Computed values

* monoclinic SrGa2GeSiO8 [P21/c]: r²SCAN formation energy -2.5 eV/atom
* tetragonal CoPdGe [P4/nmm], double counting: fixed, bands: r2scan, kelvin: 600: r2SCAN+DMFT at 600 K with a fixed double counting magnetic ions' share of the states at the poorer edge of the gap by DMFT, taken as 0 if there is no gap or a wide band sets it 0.00 %